Simulation summary

Ba3AgBi4O12 (Im-3)
functional: r2SCAN meta-GGA
difference in reflectivity between polarization directions at a wavelength of 633 nm: 0 points
⟨ε_2^inter⟩ (λ = 800–2500 nm): 0.8
average 700–1350 nm optical absorption per particle volume for a small spherical nanoparticle in water: 40.4 μm² per μm³
average 400–700 nm optical absorption per particle volume for a small spherical nanoparticle in water: 6.4 μm² per μm³

K4Te3S3 (P1)
functional: DD-RSH-CAM with spin-orbit coupling
calculated band-gap energy: 1.73 eV

pseudo-scheelite caesium perrhenate
functional: PBE0
E_f: -1.89 eV per atom
measured: formation enthalpy -1076 kJ/mol (298 K)

NaYSi2O (R-3m)
functional: r2SCAN meta-GGA
shear elastic modulus: 22.8 GPa
tensile modulus: 56.8 GPa

Cs4GaAlBi4 (Pnma)
functional: r2SCAN meta-GGA
high-frequency dielectric constant ε_∞ (r2SCAN): 7.49

C14 Ta2Ni3Si
functional: r2SCAN meta-GGA
average volume per atom: 12.8 Å³ per atom

Cd4SbP3 (Pc), temperature: 600, bands: hse06, carriers: holes, doping: 19
functional: AMSET without the carriers' screening of phonons (r2SCAN's bands fitted to HSE06's, with spin-orbit coupling)
AMSET-predicted Seebeck coefficient α at n_h = 10¹⁹ cm⁻³ and T = 600 K: 355 uV/K
AMSET power factor S²σ at optimal hole doping at 600 K: 14.9 μW/(cm K²)
AMSET best-axis power factor S²σ at optimal hole doping at 600 K: 18.3 μW/(cm K²)
p-type power factor anisotropy at 600 K (AMSET, best-axis peak over worst-axis value at the same doping): 1.6
maximum p-type thermoelectric figure of merit at 600 K (assumed κ_L): 0.59

Lu2CdO4 (Fd-3m), (100)-oriented surface
functional: r2SCAN meta-GGA
γ_surf: 1.21 J m⁻²

ZrNbCN (P4/mmm), spin-orbit: if heavy
functional: r2SCAN meta-GGA
logarithmic average phonon frequency ω_log in r2SCAN, including any spin-orbit correction: 23.9 meV
London penetration depth λ_L in the clean limit: 38 nm
clean-limit coherence length (r2SCAN, with any SOC correction): 33 nm
superconducting gap variation across the Fermi surface (r2SCAN, SOC-corrected where applicable): 38 %
electron–phonon coupling constant times mean square phonon energy (r2SCAN, including any spin–orbit correction): 1344 meV²

InAl3As4 (Pmn21)
functional: HSE06 hybrid DFT
calculated lowest direct bandgap: 2.21 eV
calculated fundamental gap including spin–orbit effects: 1.99 eV

CoBeB (P-62m)
functional: r2SCAN meta-GGA
E_f: -0.23 eV per atom

FeNi5 (Cmmm)
functional: r2SCAN meta-GGA
E_f: -0.09 eV per atom